Simulation summary

According to r2SCAN+rVV10//rev-vdW-DF2, the reaction MoCp(CO)2(NO)* → MoCp(CO)(NO)* + CO* on Mo(110) precovered with 1.7 (Cp) per nm² (1.75 nm² cell) (remark: the same calculation in rev-vdW-DF2 missed its lab check on clean surfaces' barriers) has a TS energy vs. gas-phase reactant of -6.49 eV.
According to RPBE//rev-vdW-DF2, the reaction O2* → 2 O* on Ru(0001) precovered with 1.3 dmbd per nm² (1.59 nm² cell, dmbd: 2,3-dimethylbutadiene) (remark: any barrier to entering the layer is left out) has a TS energy vs. gas-phase reactant of -1.49 eV.
According to rev-vdW-DF2, the reaction Rh(acac)(CO)2* → Rh(acac)(CO)* + CO* on Rh(111) precovered with 10.2 O per nm² (1.57 nm² cell, acac: acetylacetonate) (remark: this method missed its lab check on clean surfaces' barriers; any barrier to entering the layer is left out; DFT didn't follow the whole path) has a TS energy vs. gas-phase reactant of -0.76 eV.